crystal  symmetry  system  theory  remark  result
In2Cd4AsPN8  Pm  -  M11  -  calculated smallest direct gap 6.651 eV
AlKSe2  I-42d  pressurized to 2 GPa  HSE06 hybrid DFT  -  calculated smallest direct gap 3.801 eV
In4AlP4As  R3m  -1% biaxial strain in the (11-20) plane  r2SCAN meta-GGA  -  calculated smallest direct gap 1.005 eV
ZnMg2Se2Te  I-4m2  under +1.12% shear between [100] and [001]  evGW@r2SCAN  -  calculated smallest direct gap 3.481 eV
Ga4InPSb4  I-4  at the lattice parameters of InAl4PSb4  r2SCAN0  -  calculated smallest direct gap 1.562 eV
CsLiTeSe  P3m1  -  PBEsol+D3(BJ)  doubtful: the gap is so narrow that the bands may be crossed or inverted  calculated smallest direct gap 0.144 eV
Mg6Ca3Sb2NAs3  P31m  -  evGW0@r2SCAN  -  calculated smallest direct gap 2.438 eV
CCl3F3Si  C2/m  pressurized to 1 GPa  DSH  -  calculated smallest direct gap 10.58 eV
Ba4P2S  Fd-3m  -  HSE06 hybrid DFT  -  calculated smallest direct gap 1.804 eV
SeO2  P212121  +2.4% shear strain between [100] and [001]  HSE06+D3  -  calculated smallest direct gap 4.844 eV; hole mass (harmonic mean over directions) 5.201 m_e; energy relative to the unstrained cell 0.434 meV/atom; shear stress 0.372 GPa
C18H10S2  P21/c  -  HSE06+D3(BJ)  -  calculated smallest direct gap 3.093 eV
FeC4O4  Ibam  -1% uniaxial strain along [100]  MS-PBEl  -  calculated smallest direct gap 2.642 eV